Computed values

formula; symmetry; system; functional; remark; Fermi contact term for ⁶⁹Ga [MHz]; anisotropic part (A∥ − a_iso)/2 of the ⁶⁹Ga hyperfine interaction [MHz]
GaN; -; Ga monovacancy, charge -1, spin 1, about Cs symmetry, nucleus: Ga with 4 N at 1.86 to 1.97 Å, 3.87 Å from the atom with the most spin; r2SCAN on HSE06 geometries; "the isotropic part lacks core polarization; in a test radical the isotropic part was over 25% off the all-electron value"; -12.1; 0.16
InGaZnO4; P2/m; pair made of a Ga antisite on the Zn site and a Zn monovacancy, Ga and Zn ordered in rows, charge 0, spin 1/2, about Cs symmetry, nucleus: Ga with 5 O at 1.88 to 2.05 Å, part of the defect, 4.85 Å from the atom with the most spin; PBEsol on HSE06 geometries; "this charge is never the stable one; the isotropic part lacks core polarization"; -5.16; 0.24
β-Ga2O3; C2/m; Ga monovacancy, charge +1, spin 1, on the Ga site with 4 O at a mean 1.84 Å, about C1 symmetry, nucleus: Ga with 4 O at 1.80 to 1.99 Å, 6.39 Å from the atom with the most spin; r2SCAN on HSE06 geometries; "a lower, rearranged state exists; the state is in doubt; the isotropic part lacks core polarization; in a test radical the isotropic part was over 25% off the all-electron value"; -18.5; 0.70
GaAs; -; Cl dopant on an As site, charge +1, spin 1/2, about C3v symmetry, nucleus: Ga with 3 As at 2.45 to 2.46 Å, with the most spin; r2SCAN on HSE06 geometries; "this charge is never the stable one; the isotropic part lacks core polarization; in a test radical the isotropic part was over 25% off the all-electron value"; 2155; 78.5